| Crystal | Space group | Case | Method | Theoretical band gap Eg [eV] |
|---|---|---|---|---|
| Al6La2Pd5Pt3 | Pm | - | HSE06 | 0.00 |
| Ag6SnSr2(11-20) slab | P-3m1 | t_film = 11.9 Å | HSE06 | 0.00 |